Relaxed structures from a DFT study of Be on Al's site at the Sb core of the 30° Shockley partial in AlSb (F-43m)

They can include metastable forms and reference structures, such as a clean host or a free molecule. Learned potentials proposed many of the starting structures, and made any amorphous part.

The defect in the dipole's cell (Al287BeSb288, charge -1), relaxed in r2SCAN:
576
Lattice="23.3494 -21.4254 1.0394 22.1577 21.4254 -0.9375 0 0 17.4789" pbc="T T T"
Sb 13.613 10.248 -0.4
Al 16.156 11.13 -0.263
Al 31.295 11.151 -0.331
Sb 18.729 6.68 -0.213
Sb 26.31 6.668 -0.179
Al 21.259 7.562 -0.177
Al 28.825 7.558 -0.238
Sb 21.232 10.237 -0.191
Sb 28.793 10.228 -0.242
Al 23.759 11.124 -0.186
Sb 16.186 13.812 -0.235
Al 18.726 14.697 -0.157
Al 26.283 14.692 -0.185
Al 18.793 4.007 -0.141
Al 26.383 3.996 -0.119
Sb 23.762 13.799 -0.147
Sb 18.797 17.374 -0.064
Sb 26.331 17.365 -0.105
Al 16.552 0.446 0.042
Al 23.995 0.431 0.039
Al 21.338 18.28 -0.038
Sb 14.104 -0.504 0.121
Al 14.072 -3.194 0.289
Al 29.268 -3.119 0.253
Sb 31.912 -7.562 0.422
Sb 11.615 -4.19 0.366
Sb 34.466 -3.909 0.416
Al 11.679 -6.806 0.491
Al 34.445 -6.614 0.524
Sb 9.141 -7.626 0.635
Al 6.696 -3.175 0.717
Al 37.028 -3.065 0.91
Sb 6.706 -0.474 0.916
Al 4.266 0.475 1.036
Sb 44.904 -0.464 1.165
Al 42.405 0.446 1.231
Sb 4.617 3.135 1.318
Sb 37.195 -0.405 1.366
Al 7.19 3.995 1.389
Sb 7.242 6.68 1.494
Al 37.579 4.082 1.615
Sb 37.619 6.744 1.655
Al 9.792 7.543 1.7
Sb 12.44 3.064 1.824
Sb 35.072 3.259 1.809
Al 32.587 7.623 1.804
Sb 32.567 10.282 1.829
Al 12.345 11.17 1.76
Sb 14.911 6.679 1.867
Sb 30.094 6.679 1.938
Sb 17.432 10.245 1.935
Sb 10.431 -0.689 1.951
Al 14.963 3.999 1.95
Al 30.158 4.004 2.003
Sb 22.526 6.669 2.016
Al 17.447 7.566 1.959
Al 25.047 7.556 2.006
Sb 25.015 10.229 1.995
Al 19.966 11.129 1.992
Al 27.534 11.117 1.95
Sb 19.983 13.806 2.031
Sb 27.528 13.787 1.985
Al 22.513 14.698 2.048
Sb 32.741 -0.453 2.119
Sb 20.072 3.111 2.067
Sb 27.652 3.106 2.069
Al 22.594 3.996 2.08
Sb 22.575 17.374 2.138
Al 25.106 18.276 2.105
Sb 25.3 -0.461 2.219
Al 12.805 0.428 2.236
Al 20.227 0.441 2.242
Al 27.81 0.434 2.181
Sb 17.721 -0.454 2.288
Sb 20.403 -18.299 2.395
Al 22.924 -17.394 2.357
Sb 22.993 -14.717 2.441
Al 22.987 -6.69 2.449
Sb 22.924 -4.017 2.375
Al 17.852 -3.128 2.398
Al 25.446 -3.131 2.381
Al 17.972 -13.804 2.505
Al 25.522 -13.827 2.452
Sb 17.975 -11.134 2.532
Sb 25.547 -11.149 2.483
Al 28.08 -10.264 2.53
Al 20.491 -10.249 2.484
Sb 20.467 -7.576 2.465
Sb 28.072 -7.585 2.5
Al 15.412 -6.703 2.55
Sb 15.351 -4.032 2.483
Sb 30.564 -4.012 2.48
Al 33.091 -3.077 2.532
Al 30.605 -6.689 2.581
Al 10.42 -3.304 2.571
Al 35.056 0.719 2.618
Sb 33.167 -11.183 2.689
Al 12.931 -10.271 2.669
Sb 12.91 -7.609 2.697
Sb 35.717 -7.556 2.741
Al 7.883 -6.75 2.832
Sb 7.895 -4.089 2.894
Al 38.268 -6.701 2.98
Al 8.176 0.435 2.98
Sb 38.328 -4.022 3.07
Al 40.892 -3.144 3.169
Sb 3.091 -0.465 3.232
Al 0.598 0.452 3.298
Sb 41.153 -0.474 3.397
Al 38.656 0.401 3.502
Sb 8.506 3.066 3.561
Sb 38.803 3.103 3.75
Al 11.079 3.902 3.94
Sb 11.076 6.61 3.916
Al 36.365 7.618 3.859
Al 33.869 4.181 4.005
Sb 33.828 6.819 3.995
Al 13.609 7.55 4.028
Sb 13.613 10.247 3.971
Al 31.311 11.143 4.035
Al 28.833 7.568 4.127
Sb 28.798 10.239 4.126
Al 16.153 11.135 4.109
Sb 16.176 13.82 4.14
Sb 16.253 3.108 4.177
Sb 31.426 3.107 4.176
Al 18.787 3.997 4.234
Al 26.384 3.996 4.248
Sb 18.723 6.673 4.159
Sb 26.319 6.67 4.188
Al 21.254 7.558 4.194
Sb 21.232 10.235 4.178
Al 23.759 11.125 4.184
Sb 23.771 13.802 4.221
Al 18.718 14.699 4.218
Al 26.296 14.695 4.186
Al 31.519 0.411 4.329
Sb 23.873 3.106 4.274
Sb 18.78 17.375 4.317
Sb 26.35 17.375 4.268
Al 21.32 18.278 4.336
Sb 21.531 -0.456 4.415
Sb 29.019 -0.462 4.411
Al 16.396 0.442 4.441
Al 24.035 0.435 4.395
Sb 24.17 -18.293 4.536
Al 26.709 -17.392 4.549
Al 21.649 -3.128 4.55
Al 19.148 -17.4 4.596
Sb 26.784 -14.714 4.64
Al 21.732 -13.824 4.634
Sb 24.256 -7.582 4.643
Sb 19.137 -4.019 4.58
Sb 26.727 -4.025 4.589
Al 29.253 -3.124 4.63
Sb 13.868 -0.476 4.554
Sb 19.213 -14.72 4.673
Al 29.325 -13.831 4.707
Sb 21.749 -11.146 4.666
Sb 29.361 -11.146 4.728
Al 16.716 -10.253 4.729
Al 24.274 -10.258 4.664
Sb 16.693 -7.585 4.718
Al 19.203 -6.691 4.652
Al 26.785 -6.699 4.671
Al 14.09 -3.148 4.67
Sb 14.209 -11.152 4.823
Al 31.901 -10.255 4.848
Sb 31.917 -7.559 4.79
Sb 34.485 -3.907 4.781
Al 11.628 -6.691 4.875
Al 34.452 -6.613 4.89
Sb 11.582 -3.999 4.877
Sb 9.131 -7.617 5.008
Al 6.723 -3.163 5.125
Sb 6.986 -0.478 5.233
Al 35.116 0.719 5.233
Al 37.07 -3.099 5.259
Al 4.459 0.446 5.371
Sb 44.826 -0.464 5.559
Al 42.328 0.448 5.637
Sb 37.432 -0.472 5.714
Sb 4.644 3.121 5.678
Al 7.203 3.993 5.74
Sb 7.251 6.679 5.851
Al 37.606 4.087 5.955
Sb 37.626 6.749 6.025
Sb 35.116 3.236 6.133
Al 9.798 7.544 6.063
Al 12.345 11.173 6.13
Sb 12.398 3.041 6.218
Sb 14.898 6.66 6.242
Al 32.58 7.632 6.207
Sb 32.565 10.288 6.215
Al 14.942 3.974 6.33
Al 30.147 4.008 6.341
Sb 30.088 6.683 6.308
Al 17.437 7.555 6.329
Sb 17.428 10.236 6.302
Al 27.533 11.11 6.323
Sb 20.08 3.112 6.435
Sb 27.643 3.106 6.439
Al 22.601 3.996 6.449
Sb 22.529 6.67 6.384
Al 25.05 7.554 6.373
Sb 25.014 10.227 6.365
Al 19.964 11.123 6.36
Sb 19.985 13.8 6.396
Sb 27.52 13.779 6.363
Al 22.515 14.695 6.414
Sb 32.96 -0.392 6.472
Sb 22.576 17.372 6.499
Al 25.103 18.282 6.471
Sb 17.754 -0.459 6.591
Sb 25.267 -0.464 6.61
Al 20.253 0.442 6.575
Al 27.767 0.434 6.582
Al 22.913 -17.393 6.731
Sb 20.387 -18.297 6.769
Sb 22.988 -14.715 6.812
Al 25.516 -13.819 6.823
Sb 20.464 -7.574 6.843
Al 22.984 -6.691 6.823
Sb 15.372 -4.039 6.841
Sb 22.916 -4.018 6.752
Sb 30.589 -3.99 6.844
Al 17.871 -3.131 6.758
Al 25.438 -3.134 6.754
Al 12.663 0.418 6.803
Al 17.978 -13.801 6.873
Sb 17.975 -11.131 6.908
Sb 25.548 -11.141 6.852
Al 28.083 -10.256 6.902
Al 20.491 -10.247 6.857
Sb 28.082 -7.574 6.87
Al 15.422 -6.711 6.905
Al 30.617 -6.673 6.949
Al 33.122 -3.042 6.889
Al 12.934 -10.286 7.012
Sb 12.921 -7.627 7.008
Sb 33.169 -11.183 7.057
Sb 35.713 -7.554 7.113
Al 7.875 -6.768 7.221
Al 10.381 -3.289 7.196
Sb 7.867 -4.108 7.31
Al 38.261 -6.696 7.361
Sb 38.311 -4.015 7.468
Sb 3.133 -0.457 7.527
Al 40.874 -3.134 7.552
Al 0.635 0.454 7.614
Al 8.007 0.475 7.554
Sb 10.372 -0.672 7.818
Sb 41.061 -0.457 7.82
Al 38.555 0.475 7.962
Sb 8.465 3.107 7.953
Sb 38.787 3.15 8.134
Al 36.361 7.625 8.23
Al 11.058 3.919 8.327
Al 33.868 4.059 8.348
Sb 11.066 6.622 8.289
Sb 13.613 10.248 8.339
Sb 33.853 6.731 8.355
Al 13.605 7.553 8.399
Al 31.296 11.144 8.412
Sb 16.274 3.109 8.545
Sb 31.391 3.135 8.534
Sb 18.73 6.682 8.528
Al 28.825 7.556 8.502
Sb 21.232 10.237 8.549
Sb 28.792 10.227 8.499
Al 16.156 11.13 8.477
Sb 16.186 13.812 8.505
Al 31.606 0.472 8.615
Sb 23.869 3.103 8.648
Al 18.797 4.008 8.6
Al 26.383 3.996 8.621
Sb 26.31 6.668 8.561
Al 21.259 7.562 8.563
Al 23.758 11.123 8.555
Sb 23.76 13.798 8.594
Al 18.727 14.697 8.584
Al 26.281 14.687 8.563
Sb 26.309 17.363 8.645
Sb 29.097 -0.452 8.745
Sb 18.799 17.374 8.677
Al 21.341 18.28 8.705
Sb 21.484 -0.455 8.798
Al 23.995 0.431 8.779
Al 16.566 0.45 8.787
Sb 24.179 -18.293 8.897
Al 26.718 -17.394 8.907
Al 21.636 -3.127 8.925
Sb 14.113 -0.494 8.878
Al 19.148 -17.394 8.975
Sb 19.213 -14.716 9.046
Sb 26.787 -14.716 9
Al 21.732 -13.822 9.006
Sb 21.753 -11.145 9.036
Al 24.277 -10.255 9.035
Sb 24.264 -7.579 9.012
Al 19.188 -6.688 9.026
Al 26.792 -6.693 9.039
Sb 19.121 -4.014 8.962
Sb 26.738 -4.017 8.955
Al 14.135 -3.179 9.045
Al 29.268 -3.118 8.992
Al 29.33 -13.841 9.072
Sb 29.361 -11.153 9.096
Al 16.704 -10.251 9.102
Sb 16.675 -7.58 9.096
Sb 14.186 -11.13 9.203
Al 31.9 -10.258 9.217
Sb 31.912 -7.562 9.161
Al 11.689 -6.862 9.248
Sb 34.466 -3.909 9.155
Al 34.445 -6.614 9.263
Sb 11.704 -4.234 9.27
Sb 9.138 -7.629 9.386
Al 6.659 -3.158 9.519
Al 37.029 -3.065 9.649
Sb 6.705 -0.463 9.672
Al 4.257 0.478 9.784
Sb 44.905 -0.464 9.904
Al 42.406 0.445 9.97
Sb 37.196 -0.405 10.105
Sb 4.613 3.137 10.059
Al 7.183 4.003 10.136
Sb 7.24 6.686 10.235
Al 37.58 4.081 10.354
Sb 37.619 6.743 10.395
Al 9.791 7.544 10.442
Sb 35.072 3.258 10.548
Al 32.587 7.625 10.545
Al 12.345 11.17 10.5
Sb 12.438 3.066 10.567
Sb 14.911 6.679 10.607
Sb 32.568 10.284 10.574
Sb 10.439 -0.693 10.747
Al 14.964 3.999 10.693
Al 30.159 4.005 10.744
Sb 30.095 6.68 10.679
Al 17.447 7.566 10.699
Al 25.048 7.557 10.747
Sb 17.431 10.245 10.675
Sb 25.016 10.229 10.736
Al 19.966 11.129 10.732
Al 27.535 11.118 10.694
Sb 27.528 13.787 10.73
Sb 20.073 3.111 10.808
Sb 27.653 3.107 10.809
Al 22.595 3.997 10.821
Sb 22.526 6.67 10.757
Sb 19.983 13.806 10.771
Al 22.513 14.697 10.791
Sb 32.741 -0.453 10.859
Al 27.811 0.434 10.92
Sb 22.575 17.374 10.884
Al 25.107 18.276 10.867
Sb 17.725 -0.453 11.034
Sb 25.3 -0.46 10.958
Al 12.817 0.436 11.002
Al 20.23 0.442 10.984
Sb 20.404 -18.299 11.134
Al 22.925 -17.394 11.098
Sb 22.925 -4.016 11.115
Al 25.446 -3.131 11.12
Sb 22.993 -14.717 11.18
Al 17.972 -13.804 11.245
Al 25.522 -13.827 11.191
Sb 25.547 -11.149 11.222
Al 20.491 -10.249 11.223
Sb 20.467 -7.576 11.206
Sb 28.072 -7.585 11.24
Al 22.987 -6.69 11.188
Sb 30.564 -4.012 11.219
Al 17.856 -3.127 11.15
Sb 17.975 -11.134 11.273
Al 28.08 -10.264 11.27
Al 15.409 -6.701 11.292
Al 30.605 -6.689 11.321
Sb 15.354 -4.028 11.258
Al 33.091 -3.077 11.271
Sb 33.167 -11.182 11.429
Al 12.931 -10.268 11.422
Al 10.433 -3.304 11.433
Al 35.056 0.719 11.357
Sb 12.907 -7.605 11.472
Sb 35.717 -7.556 11.48
Al 7.884 -6.749 11.592
Al 38.268 -6.701 11.719
Sb 7.898 -4.088 11.654
Al 8.169 0.441 11.749
Sb 38.328 -4.022 11.809
Al 40.892 -3.144 11.909
Sb 3.088 -0.465 11.979
Al 0.596 0.453 12.04
Sb 41.153 -0.474 12.136
Al 38.656 0.401 12.241
Sb 8.504 3.073 12.303
Sb 38.804 3.102 12.489
Al 36.366 7.616 12.6
Al 11.08 3.902 12.69
Al 33.869 4.181 12.744
Sb 11.075 6.61 12.656
Sb 33.828 6.819 12.735
Sb 13.613 10.246 12.711
Al 13.608 7.549 12.769
Al 16.152 11.135 12.849
Al 31.312 11.156 12.779
Sb 16.252 3.107 12.918
Sb 31.426 3.107 12.915
Sb 18.723 6.673 12.899
Sb 26.321 6.673 12.928
Al 21.254 7.559 12.935
Al 28.834 7.573 12.868
Sb 21.234 10.235 12.918
Sb 28.802 10.244 12.867
Al 23.76 11.127 12.925
Sb 16.175 13.819 12.879
Al 26.298 14.7 12.935
Sb 23.874 3.107 13.014
Al 18.785 3.997 12.974
Al 26.385 3.998 12.988
Sb 23.774 13.803 12.962
Al 18.717 14.698 12.959
Sb 26.374 17.377 13.019
Al 24.036 0.436 13.135
Al 31.519 0.411 13.068
Sb 18.777 17.375 13.058
Al 21.317 18.278 13.079
Sb 21.533 -0.456 13.156
Sb 29.019 -0.462 13.15
Al 16.391 0.439 13.186
Sb 24.17 -18.293 13.277
Al 19.148 -17.4 13.336
Al 26.709 -17.391 13.294
Sb 19.143 -4.02 13.326
Sb 26.728 -4.025 13.328
Al 21.652 -3.128 13.291
Sb 13.87 -0.481 13.309
Sb 19.214 -14.72 13.412
Sb 26.783 -14.714 13.38
Al 21.732 -13.824 13.373
Sb 21.749 -11.146 13.406
Al 24.274 -10.258 13.403
Sb 24.257 -7.582 13.383
Al 19.201 -6.692 13.393
Al 26.786 -6.7 13.41
Al 14.024 -3.163 13.429
Al 29.254 -3.124 13.369
Al 29.325 -13.832 13.452
Sb 29.361 -11.147 13.469
Al 16.716 -10.25 13.47
Sb 16.691 -7.583 13.46
Sb 31.917 -7.559 13.53
Sb 34.484 -3.907 13.52
Sb 14.211 -11.156 13.568
Al 31.901 -10.254 13.589
Al 11.616 -6.618 13.635
Al 34.452 -6.613 13.629
Sb 9.138 -7.606 13.763
Sb 11.509 -3.933 13.787
Al 6.762 -3.178 13.923
Al 37.069 -3.099 13.998
Sb 6.982 -0.483 13.988
Al 35.116 0.718 13.972
Al 4.461 0.446 14.116
Sb 44.823 -0.464 14.3
Al 42.327 0.448 14.377
Sb 4.646 3.121 14.42
Sb 37.432 -0.472 14.454
Al 7.207 3.986 14.491
Sb 7.253 6.674 14.594
Al 37.606 4.084 14.694
Sb 37.628 6.745 14.764
Al 9.797 7.544 14.804
Sb 35.117 3.235 14.872
Al 32.58 7.635 14.947
Al 12.344 11.173 14.869
Sb 12.391 3.02 14.959
Sb 14.895 6.654 14.981
Sb 30.089 6.684 15.047
Sb 17.427 10.234 15.041
Sb 32.565 10.29 14.954
Al 14.931 3.965 15.069
Al 30.147 4.009 15.081
Sb 22.531 6.672 15.124
Al 17.434 7.552 15.068
Al 25.052 7.56 15.112
Sb 25.021 10.233 15.104
Al 19.962 11.121 15.1
Al 27.54 11.127 15.063
Sb 19.985 13.799 15.136
Sb 27.54 13.796 15.104
Sb 32.96 -0.392 15.211
Sb 20.08 3.113 15.174
Sb 27.644 3.107 15.179
Al 22.601 3.999 15.189
Al 22.514 14.695 15.154
Sb 22.578 17.372 15.239
Al 25.107 18.278 15.21
Sb 17.755 -0.459 15.332
Al 20.252 0.442 15.315
Al 27.768 0.434 15.321
Sb 25.268 -0.464 15.35
Sb 20.387 -18.297 15.508
Al 22.912 -17.392 15.471
Sb 22.92 -4.018 15.492
Al 17.861 -3.132 15.497
Al 25.44 -3.134 15.494
Al 12.603 0.381 15.546
Sb 22.988 -14.715 15.552
Al 17.978 -13.801 15.612
Al 25.516 -13.819 15.563
Sb 17.976 -11.131 15.647
Sb 25.548 -11.141 15.592
Al 28.082 -10.255 15.642
Al 20.492 -10.248 15.596
Sb 20.465 -7.575 15.582
Sb 28.082 -7.574 15.609
Al 15.412 -6.703 15.645
Al 22.984 -6.692 15.562
Sb 15.363 -4.033 15.579
Sb 30.589 -3.99 15.584
Al 33.122 -3.042 15.628
Al 12.932 -10.276 15.749
Sb 12.912 -7.62 15.744
Al 30.617 -6.673 15.688
Sb 33.168 -11.183 15.797
Sb 35.713 -7.554 15.853
Al 7.886 -6.699 15.964
Sb 8.044 -4.053 16.05
Be 10.372 -3.276 15.962
Al 38.261 -6.696 16.101
Sb 38.309 -4.015 16.207
Al 40.871 -3.134 16.292
Sb 3.128 -0.459 16.266
Al 8.067 0.442 16.296
Al 0.634 0.454 16.354
Sb 10.364 -0.841 16.495
Sb 41.06 -0.457 16.56
Al 38.554 0.475 16.702
Sb 8.478 3.086 16.695
Sb 38.787 3.15 16.874
Sb 11.068 6.621 17.028
Al 36.361 7.623 16.966
Al 11.059 3.919 17.063
Al 33.868 4.059 17.087
Sb 33.853 6.73 17.093
Al 13.605 7.553 17.137
Sb 16.271 3.106 17.282
Sb 31.391 3.134 17.273
Al 31.606 0.471 17.355
Sb 23.869 3.104 17.387
Sb 21.484 -0.455 17.537
Sb 29.097 -0.452 17.485
Sb 24.179 -18.293 17.636
Al 26.719 -17.395 17.647
Al 19.147 -17.394 17.715
Sb 26.787 -14.716 17.74
Al 21.732 -13.822 17.746
Sb 19.124 -4.015 17.695
Sb 26.739 -4.017 17.695
Al 21.636 -3.127 17.662
Sb 19.213 -14.715 17.785
Al 29.331 -13.842 17.812
Sb 29.362 -11.154 17.836
Sb 21.753 -11.145 17.776
Al 24.277 -10.255 17.775
Al 16.704 -10.25 17.84
Sb 16.674 -7.579 17.83
Sb 24.264 -7.579 17.752
Al 19.187 -6.689 17.764
Al 26.792 -6.693 17.778
Sb 14.187 -11.133 17.934
Al 31.9 -10.258 17.956
